formula  space group  theory  remark  onset of direct absorption at 1 per μm [eV]  calculated onset above band gap [eV]  onset of direct absorption at 10 per μm [eV]  direct absorption at 589 nm [per μm]  efficiency of an ideal solar cell 0.5 μm thick by direct absorption [%]
RbGe2Cl5  #63  r2SCAN+rVV10 shifted to the HSE06 gap  -  2.88  0.03  2.93  0.00  6.0
Ra3NpO6  #12  r2SCAN shifted to the HSE06 gap  -  4.76  0.76  5.01  0.00  0.0
NdCrO4Cl  C2/m  r2SCAN shifted to the HSE06 gap  4f levels left out  3.28  0.58  3.62  0.00  2.4
LaHBr2  #194  r2SCAN+rVV10 shifted to the HSE06 gap  -  4.97  0.07  5.17  0.00  0.0
Rb3MgMn2F9  #164  r2SCAN+U shifted to the HSE06 gap  -  6.87  0.96  7.85  0.00  0.0
K4Sc3GaO8  #166  r2SCAN shifted to the HSE06 gap  -  5.04  0.07  5.96  0.00  0.0
KCuO2  #63  r2SCAN shifted to the HSE06 gap  -  3.54  0.56  4.33  0.00  0.9
Rb2Li2GeO4  #2  r2SCAN shifted to the HSE06 gap  -  5.70  0.41  6.36  0.00  0.0
Rb8IBr4Cl3  R-3m  r2SCAN+rVV10 shifted to the HSE06 gap  -  5.42  0.10  6.40  0.00  0.0
monoclinic Ag2Mo2O7  #14  r2SCAN shifted to the HSE06 gap  -  3.23  0.05  3.41  0.00  2.6
C18H12ClCu2N4O2  #40  r2SCAN+rVV10 shifted to the HSE06 gap  -  2.91  0.19  3.93  0.00  4.0
K2AcPuO6  #14  r2SCAN shifted to the HSE06 gap  -  3.41  0.19  3.59  0.00  1.7
K2CeYS4  P2/m  r2SCAN+rVV10 shifted to the HSE06 gap  -  2.98  0.13  5.48  0.00  4.1
UC10O2N2H10Cl4  #2  r2SCAN+rVV10 shifted to the HSE06 gap  -  3.55  0.05  4.04  0.00  1.0
K2Pt(IO3)6  #148  r2SCAN shifted to the HSE06 gap  -  4.15  0.08  4.58  0.00  0.0
YFeTeO6  #163  r2SCAN+U shifted to the HSE06 gap  -  3.93  0.06  4.61  0.00  0.1
Cd(VO)2(PO4)2  #43  r2SCAN+U shifted to the HSE06 gap  -  3.35  0.14  4.76  0.00  1.7
CsLiZnS2  I-4m2  r2SCAN shifted to the HSE06 gap  -  3.78  0.03  4.38  0.00  0.3
C19H15N3O  #2  r2SCAN+rVV10 shifted to the HSE06 gap  -  3.95  0.01  4.83  0.00  0.0
C8H8Cl2O4S  #2  r2SCAN+rVV10 shifted to the HSE06 gap  -  4.41  0.07  6.30  0.00  0.0
CsBiBe2Cl8  #148  r2SCAN+rVV10 shifted to the HSE06 gap  -  4.70  0.06  4.72  0.00  0.0
SrMn(SeO3)2  #14  r2SCAN+U shifted to the HSE06 gap  -  4.89  0.01  5.39  0.00  0.0
Ba3CoSb2O9  #194  r2SCAN+U shifted to the HSE06 gap  -  4.48  0.90  5.08  0.00  0.0
TlNdBr4  C2/c  r2SCAN+rVV10 shifted to the HSE06 gap  4f levels left out  4.62  0.16  4.69  0.00  0.0